Computed values

monoclinic K2InNpCl6 (C2/m, monoclinic); r²SCAN+rVV10; energy above hull (E_hull): 100 meV atom⁻¹; cohesive energy of the solid: 3.79 eV/atom; crystal density: 3.22 g/cm3; spin-orbit-corrected formation energy per atom: -2.039 eV/atom